DFT results

Q: What does DFT-r2SCAN give for Cd substituting for Ag in IrAgCu6 (P4/mmm) (1 in 4)?
A: The a-axis lattice constant is 3.711 Å, the c-axis lattice parameter is 7.352 Å, the average distance from the dopant site to its 12 nearest neighbors is 2.654 Å and the volumetric strain based on volume per atom is 0.537 %.

Q: What does DFT-PBEsol give for the Ru(Si) defect in hexagonal molybdenum disilicide (1-in-18 replacement)?
A: The substitutional energy is 2.1 eV.

Task: estimate the LDA (VWN) result for MnFe6Co7 (P2/m).
Answer: electronic DOS in a window of about ±0.4 eV centered on the Fermi energy 1.183 states/eV per atom, spin polarisation in the vicinity of the Fermi level -35.83 % and maximum spin magnetic moment on a single atom 2.508 μ_B

Task: estimate the rev-vdW-DF2 result for monoclinic RhSeI (P21/m, monoclinic).
Answer: arithmetic mean of the Voigt and Reuss shear moduli 15.95 GPa, Young's modulus (Voigt–Reuss–Hill average) 40.86 GPa and ν_VRH 0.281

Task: estimate the DFT-HSE06 result for the (100) surface of tetragonal BaPt2Ga2 (P4/nmm, tetragonal) (4.4 Å slab) (remark: doubtful: it includes the strain energy of another functional's geometry).
Answer: surface formation energy 0.7 J/m^2

Q: What does DFT-HSE06 give for monoclinic Ba4Si3Ge9 (Cm, monoclinic)?
A: The calculated band gap E_g is 0.0 eV.

Task: estimate the rev-vdW-DF2 result for the (0001) surface of hexagonal RuRh3 (P63/mmc, hexagonal) (6.5 Å slab) (remark: doubtful).
Answer: electronic DOS in a window of about ±0.2 eV centered on the Fermi energy 1.966 states/eV per atom

Q: What does DFT-r2SCAN give for the Au(Ag) defect (site 2 of 2) in tetragonal Ag2CuPTe4 (I-4, tetragonal) (1-in-8 replacement)?
A: The substitutional energy is 0.3 eV.

Q: What does DFT-PBEsol give for Au substituting for Si in orthorhombic MgSiN2 (Pna21) (6.25% Au)?
A: The total spin moment per cell is 3 μ_B and the maximum spin magnetic moment on a single atom is 0.640 μ_B.

Task: estimate the HSEsol result for the (11-20) surface of alpha-ferric oxide (R-3c, rhombohedral) (4.7 Å slab).
Answer: maximum spin magnetic moment on a single atom 3.829 μ_B

Q: What does r²SCAN+D3(BJ)-ATM give for the V(P)^{0} defect (site 3 of 7) in rhombohedral In4Ga2AlP7 (R3m, rhombohedral) (vs. pure elements, 42 atoms/cell) (remark: doubtful)?
A: The energy of formation is 2.7 eV.

Task: estimate the r²SCAN+D3(BJ)-ATM result for a neutral Se vacancy (site 1 of 3) in a sheet of WMoSSe3 (36-atom cell) (remark: doubtful).
Answer: E_vac − E_CBM 4.6 eV

Q: What does MACE-MPA-0 (machine-learned potential) give for the I(S) defect in braggite (PdPt3S4) (1-in-16 replacement)?
A: The substitutional energy is 1.6 eV.

Task: estimate the DFT-r2SCAN result for the (010) surface of V3B4 (Immm) (6.0 Å film).
Answer: average nearest-neighbor distance 1.922 Å, separation of the film's two opposite outermost atomic planes 4.632 Å and closest atom–atom distance 1.704 Å

Task: estimate the DFT-r2SCAN result for monoclinic Mn8Os2SiGe (C2/m, monoclinic).
Answer: density 9.327 g cm⁻³, average nearest-neighbor distance 2.625 Å, a-axis lattice constant 7.848 Å, lattice parameter b 7.797 Å, c-axis lattice parameter 5.706 Å and β (conventional cell) 110.1 °

Task: estimate the DFT-HSE06 result for Hf3Ti2W3C4 (P3m1).
Answer: electronic DOS in a window of about ±0.4 eV centered on the Fermi energy 0.552 states/eV per atom

Task: estimate the optB88-vdW result for the As(Se) defect (site 1 of 2) in rhombohedral ScInSe2 (R3m, rhombohedral) (1-in-26 replacement) (remark: doubtful: it includes the strain energy of another functional's geometry).
Answer: substitutional energy 1.9 eV

Q: What does DFT-r2SCAN give for the (001) surface of orthorhombic Ba3CaMg (Cmcm, orthorhombic) (12.5 Å slab)?
A: The electronic DOS in a window of about ±0.2 eV centered on the Fermi energy is 1.507 states/eV per atom.

Q: What does DFT (LDA) give for a neutral Zn vacancy in LaZnSi (P63/mmc) (24-atom cell, from the pure elements) (remark: doubtful: it includes the strain energy of another functional's geometry)?
A: The energy of formation is 1.9 eV.

Task: estimate the Stillinger-Weber (force field) result for CdHg2ZnS4 (P3m1).
Answer: single-crystal elastic constant C44 25.72 GPa, ν_VRH 0.322, speed of sound (longitudinal, polycrystalline) 4.314 km/s, transverse elastic wave velocity in the polycrystal 2.211 km/s and θ_D^el 257.1 K

Q: What does DFT-HSE06 give for the (010) surface of orthorhombic TiRh6Al5 (Cmmm, orthorhombic) (19.0 Å slab) (remark: doubtful: it includes the strain energy of another functional's geometry)?
A: The surface formation energy is 1.8 J/m^2.

Q: What does DFT-HSE06 give for the (100) surface of tetragonal Sc4SiSe3 (I4/mmm, tetragonal) (5.4 Å slab) (remark: doubtful: it includes the strain energy of another functional's geometry)?
A: The surface formation energy is 0.6 J/m^2.

Task: estimate the rVV10 result for monoclinic Ta2W2S7Se (Cm, monoclinic).
Answer: E_f -1.0 eV/atom

Task: estimate the DFT-HSE06 result for cubic Mg6Bi2N (Fm-3m, cubic).
Answer: electronic DOS in a window of about ±0.4 eV centered on the Fermi energy 0.294 states/eV per atom

Q: What does HSE06+D3(BJ) give for a two-dimensional crystal of hexagonal SnZnSe2 (P63mc, hexagonal) (layer count 3)?
A: The calculated direct band gap is 0.729 eV.

Q: What does PBEsol+DMFT give for the (001) surface of tetragonal Ni4Al (I4/m, tetragonal) (3.5 Å slab)?
A: The max. long-lived d moment (PM state) is 0.293 μ_B, the highest instantaneous on-site magnetic moment of the d electrons is 1.003 μ_B and the quasiparticle mass enhancement is 2.262.

Task: estimate the SevenNet-l3i5+D3(BJ) (machine-learned potential) result for the Al(Cd) defect (site 3 of 3) in triclinic Cd3Ga2HfO8 (P1, triclinic) (1-in-6 replacement).
Answer: substitutional energy -4.6 eV

Q: What does DFT-PBEsol give for Ba2FeCu3Ga10 (Cm)?
A: The cell volume per atom is 18 Å^3/atom.

Task: estimate the MACE-MPA-0 (machine-learned potential) result for the Au(Sn)^{0} defect (site 1 of 3) in trigonal Au4Ga3Sn3 (P3m1, trigonal) (vs. pure elements, 40 atoms/cell).
Answer: energy of formation 0.3 eV

Task: estimate the DFT-PBEsol result for rhombohedral Tl2MnSnCl6 (R-3, rhombohedral) (remark: not the ground state).
Answer: a-axis lattice constant 7.416 Å, c-axis lattice parameter 17.30 Å, density 4.806 g cm⁻³, average nearest-neighbor distance 2.654 Å and closest atom–atom distance 2.482 Å

Task: estimate the PBEsol+D3 result for the (11-20) surface of RbCaCl3 (R3c) (3.8 Å film).
Answer: IP 6.3 eV

Task: estimate the DFT-PBEsol result for a neutral As vacancy (site 3 of 4) in In4Al3As4Sb3 (Imm2) (28-atom cell) (remark: doubtful).
Answer: total spin moment per cell 0.278 μ_B and maximum spin magnetic moment on a single atom 0.028 μ_B